First-principles data

We ran harmonic transition-state theory on RPBE//rev-vdW-DF2 on the reaction Ir(C2H4)2(acac)* → Ir(C2H4)(acac)* + C2H4* on Ir(111) (acac: acetylacetonate) (remark: it probably has a faster way to split; DFT didn't follow the whole path) and found that its log10 k_b (s⁻¹ per site, unit coverages) at 300 °C is -0.3 and its log10 of the reactive sticking coefficient at 300 °C is -14.9.